Computed values

InGa3S4 (P3m1) | r²SCAN+D3(BJ) | hole conductivity effective mass (directional harmonic mean) 0.469 m_0
tetragonal gallium scandium aluminum nitride GaSc4Al2N7 (I4mm, #107), (110) in-plane biaxial strain of +2.25%, no out-of-plane cell relaxation | GGA-PBE | hole conductivity effective mass (directional harmonic mean) 0.362 m_0 | E(ε) − E(0) 14.68 meV per atom | mean in-plane stress σ∥ (positive = tensile) 9.507 GPa